Computed values

amorphous InGaZnO4, O atom (bonded to 2 In and 2 Ga; to 3 In and 2 Ga without the defect; 3.89 Å from the defect) at an O vacancy (charge +2; the missing O was bonded to 2 In, 1 Ga and 1 Zn; nearest metals In at 2.3 Å, Zn at 2.4 Å, In at 2.5 Å, Ga at 2.8 Å and Zn at 3.3 Å); r²SCAN (remark: such values missed their lab check; a learned potential made the glass); electric quadrupole coupling constant C_Q of the O-17 nucleus -2.70 MHz; EFG tensor asymmetry 0.43